Simulation summary

With GGA-PBEsol, we obtain for the band of the O-H stretch of OH bonded to Ru and Si (one mode per cell) at the reacting site after the step O-H* + RuCp2 → O-Ru(C5H5)* + CpH on SiO2(101) (α-cristobalite, 4.9 single silanols/nm²) (cell covering 1.6 square nanometres) (remark: not checked against measurements; the product may have lower forms) an infrared intensity (per cell, field normal to the surface) of 7.6 km/mol.

Calculations on the band of the symmetric C-H stretch of CH3 bonded to Si (3 modes per cell) at the reacting site after the step O-H* + SiMe3Cl → O-SiMe3* + HCl on hydroxyl-covered (0001) face of alpha-Al2O3 with 15.3 bridged OH groups/nm² (cell covering 1.4 square nanometres) with rev-vdW-DF2 (remark: not checked against measurements; the product may have lower forms) yield an infrared intensity (per cell, field normal to the surface) of 8.7 km/mol.

With r2SCAN+rVV10, we obtain for the band of the scissor of NH2 bonded to Si (one mode per cell) at the reacting site after the step N-HfCl3* + NH3 → N-HfCl2(NH2)* + HCl (earlier: HfCl4 binds at N-H and loses Cl as HCl) on (0001) face of beta-Si3N4 carrying 6.0 NH2 sites and 6.0 NH sites per nm² (cell covering 1.5 square nanometres) (remark: not checked against measurements; the product may have lower forms) an infrared intensity (per cell, field normal to the surface) of 23 km/mol.

Calculations on the band of the Ge-H stretch of GeH bonded to Ge and two Si (2 modes per cell) at the reacting site before the step H* + H* → H2(g) (at the two atoms of one dimer (Ge-H and Ge-H)) on otherwise pristine 2×1-reconstructed silicon (001) surface (cell covering 2.4 square nanometres) with r2SCAN+rVV10 (remark: not checked against measurements; this method's intensities are noisy on Si and Ge, and weak ones by twofold or more) yield an infrared intensity (per cell, field normal to the surface) of 43 km/mol.